At the HSE level, ZnAlON (R3m) (remark: or more) shows a smallest HSE06 direct gap between the first and second conduction bands near the band edge of 3 eV. At the r²SCAN+U level, WMo2O6 (P321) (remark: without scattering by spins) shows a BTE-calculated LTC along the a axis at room temperature using r2SCAN+U of 19.26 W/mK, a lattice thermal conductivity along the b axis at room temperature (BTE, r2SCAN+U) of 19.26 W/mK, a κ_L along c at room temperature (r2SCAN+U, phonon BTE) of 17.13 W/mK, a largest principal value of the r2SCAN+U BTE lattice thermal conductivity tensor at room temperature of 19.26 W/mK and a r2SCAN+U BTE mean phonon thermal conductivity at room temperature neglecting phonon-isotope scattering of 18.98 W/mK. At the Boltzmann equation in the hybrid HSE06 level, CuAuSe3S (P2_1/m) shows a ratio of coherences' conductivity κ_C to total lattice thermal conductivity at room temperature (Boltzmann equation, HSE06) of 3.05 %, an anisotropy factor κ_lat(max)/κ_lat(min) at room temperature from the BTE with the HSE06 hybrid functional of 3.47, a lattice contribution to the thermal conductivity at room temperature, minimized over direction (Boltzmann equation, HSE06 hybrid functional) of 1.41 W/mK, an average fractional linewidth Γ/ω at room temperature from the HSE06 phonon BTE of 2.23 % and a HSE06 lattice thermal conductivity κ_lat at room temperature, averaged over x, y and z of 3.5 W/mK. At the isotropic Eliashberg theory in r²SCAN level, CaGe (Pnma) (spin-orbit: if heavy) shows an isotropic Migdal–Eliashberg critical temperature of 0.0 K. According to r²SCANh, Zn5Si3P6Te2 (I-43m) has a calculated band-gap energy of 1.65 eV. At the r²SCAN level, Si13C12N (R3) shows a reflectivity difference ΔR between polarisations at λ = 633 nm of 0 points, a mean interband contribution to Im ε between 800 and 2500 nm of 1.1, a ⟨σ_abs⟩/V over the 700–1350 nm band for a small sphere in H₂O of 21.1 μm² per μm³ and a ⟨σ_abs⟩/V over the 400–700 nm band for a small sphere in H₂O of 0.8 μm² per μm³. At the r²SCAN+rVV10 level, BaCdSiS4 (Ama2) shows a formation energy from the elements of -1.36 eV/atom. At the r²SCAN level, CoNi (R-3m) shows a ρ_calc of 9.23 g/cc, a signed distance to the hull of all other phases (positive above) of 40 meV/atom, an E_coh per atom of 4.65 eV/atom and a Fermi-level density of states of 1.00 per eV per atom. According to r²SCAN, Li2Pd2H3 (Cmmm) has a magnetic moment per atom of 0.00 μB/atom. At the r²SCAN+rVV10 level, Er2HfS5 (Pbam) (remark: 4f moments left out) shows a magnetic moment per atom of 0.00 μB/atom. At the r²SCAN level, LiNi20Si2B6 (Fm-3m) shows a modulus of rigidity (G) of 89 GPa and an elastic modulus of 238 GPa. According to r²SCAN, the (11-20) surface plane of CuPt-ordered Ga0.5Al0.5As (R3m) has a surface energy γ of 0.79 J/m2. According to r²SCAN, calcium metatantalate (CaTa2O6) (C2/m) has a magnetic moment per atom of 0.00 μB/atom. At the r²SCAN level, NaSrCl4 (I4_1/amd) shows a magnetic moment per atom of 0.00 μB/atom. According to r²SCAN, CdIr2O4 (Fd-3m) (temperature: 300) has a highest principal lattice thermal conductivity (LTC) at room temperature from an r2SCAN phonon BTE calculation of 26.22 W/mK, a lattice contribution to the thermal conductivity at room temperature (directional average, single isotope per element, r2SCAN + BTE) of 26.82 W/mK, a relative weight of four-phonon processes in the scattering of heat-conducting phonons at room temperature (r2SCAN Boltzmann transport) of 7.1 %, a r2SCAN BTE mean free path Λ_50 at 50% thermal conductivity accumulation at room temperature of 98.8 nm, a lattice thermal conductivity along the a axis at room temperature from the Boltzmann transport equation with r2SCAN of 26.22 W/mK and a BTE-calculated b-direction phonon thermal conductivity κ_ph at room temperature in r2SCAN of 26.22 W/mK. At the r²SCAN level, CuCdZnAlTe4 (I-4) shows a formation energy from the elements of -0.49 eV/atom. According to r²SCAN, for the best-conducting or the mean polarisation, rocksalt yttrium monotelluride (remark: above a zero of ε1 at 2.34 eV that is too damped to count) has a lowest plasmon excitation energy (polarization-averaged or polarized along the best-conducting direction) of 16.08 eV. According to r²SCAN, BaCu3S3 (Pm-3n) has a magnetic moment per atom of 0.00 μB/atom. At the HSE level, ordered HgAlSbTe0.5Se0.5 (Cmm2) shows a calculated band-gap energy of 0.36 eV. At the r²SCAN level, GaBP2 (I-42d) shows a ρ_calc of 3.83 g/cc, a signed distance to the hull of all other phases (positive above) of 131 meV/atom and an E_coh per atom of 4.32 eV/atom. According to r²SCAN, ScTa3C4 (Pm-3m) has an atomic volume of 11.3 Å3/atom. At the r²SCAN level, LiCa4GaAs4 (Cm) shows an atomic volume of 24.2 Å3/atom. According to r²SCAN, with independent particles, W2CuAl5 (P-4m2) has an extinction coefficient k of the film at 365 nm of 2.82 and an index of refraction of the film at 365 nm of 4.12. According to r²SCAN+rVV10, the (100) surface plane of TmAsS (Pnma) has a surface energy γ of 0.81 J/m2.